First-principles data

* ordered AlP0.75As0.25(010) slab (Cm, monoclinic), 3.9 Å thick: PBE0@PBE conduction band minimum below the vacuum level 3.17 eV
* Bi3SbTe6, sheet: PBE conduction band minimum below the vacuum level 4.29 eV
* tetradymite-type Sb2SeTe2, sheet, thickness 1 layer: PBEsol+D3 conduction band minimum below the vacuum level 4.11 eV
* hexagonal GdCl3(0001) slab, 4.0 Å thick: r2SCAN conduction band minimum below the vacuum level 4.44 eV